We ran r2SCAN+rVV10 on chalcopyrite MgSnAs2 in I-42d and found that its work of adhesion to Ag(111) by r2SCAN+rVV10 is 1.25 J/m².
When brenkite (CCa2F2O3) is calculated with r2SCAN+rVV10, the work of adhesion to Ag(111) by r2SCAN+rVV10 is 0.52 J/m².
We ran r2SCAN+rVV10 on BTO in Amm2, #38 (partner: Ag(111), face: (1 0 0)) and found that its work of adhesion to Ag(111) by r2SCAN+rVV10 is 0.89 J/m² and its wetting ratio with Ag(111) by r2SCAN+rVV10 is 0.38.
When δ-lanthanum metaborate is calculated with r2SCAN+rVV10, the work of adhesion to Ag(111) by r2SCAN+rVV10 is 0.64 J/m², the energy of the interface with Ag(111) by r2SCAN+rVV10 is 1.61 J/m² and the wetting ratio with Ag(111) by r2SCAN+rVV10 is 0.27.
We ran r2SCAN+rVV10 on O4Sc2Zn in Pnma, #62 (partner: Ag(111), face: (2 1 0)) and found that its work of adhesion to Ag(111) by r2SCAN+rVV10 is 0.92 J/m².
We ran r2SCAN+rVV10 on SrMgO2 in P3121 (partner: Ag(111), face: (0 1 2)) and found that its work of adhesion to Ag(111) by r2SCAN+rVV10 is 1.09 J/m², its wetting ratio with Ag(111) by r2SCAN+rVV10 is 0.46 and its energy of the interface with Ag(111) by r2SCAN+rVV10 is 1.46 J/m².
When Zn(OH)2 in P212121 is calculated with r2SCAN+rVV10, the work of adhesion to Ag(111) by r2SCAN+rVV10 is 0.92 J/m².